compound & system & functional & remark & excess specific resistance relative to the clean boundary [fΩ m²] & resistance–area product (RA) [fΩ m²] & average probability of electron reflection [%] & area-normalised Landauer conductance, G/A [×10¹⁵ S/m²] \\
\hline
Ag at the Σ3 (111)[1-10] symmetric tilt grain boundary in bcc W & substituting for W, 5.75 solute atoms per nm² & PBEsol + Landauer transport & the same calculation in r2SCAN missed its lab check on pure metals' clean boundaries; may not be converged & 0.29 & 1.70 & 61.3 & 0.3601 \\
Ru at the Σ7(321)[-111] symmetric tilt GB in fcc Cu & substituting for Cu, 4.18 solute atoms per nm² & LDA + Landauer transport & the same calculation in r2SCAN missed its lab check on pure metals' clean boundaries; what a magnetic solute adds depends strongly on the functional; the functionals differ on the solute's moment; may not be converged; its magnetic state is unsure & 0.594 & 0.746 & 46.1 & 0.6179 \\
grain-boundary Ni in bcc Mo (Σ5 (001) twist) & substituting for Mo, 1.01 solute atoms per nm² & r2SCAN + Landauer transport & this method missed its lab check on pure metals' clean boundaries; may not be converged & -0.010 & 1.11 & 57.8 & 0.5219 \\
H at the Σ5 (001) twist grain boundary in fcc Ir & interstitial, 1.35 solute atoms per nm² & PBEsol + Landauer transport & the same calculation in r2SCAN missed its lab check on pure metals' clean boundaries; may not be converged & 0.012 & 0.613 & 55.6 & 0.9068 \\